Simulation summary

Q: What does hybrid DFT (HSE06) give for ordered K0.25Rb0.25Li0.5I (Amm2) (remark: doubtful: it includes the strain energy of another functional's geometry)?
A: The mixing energy relative to RbLiI2 and KLiI2 in the Cmcm structure is 1.322 meV per atom.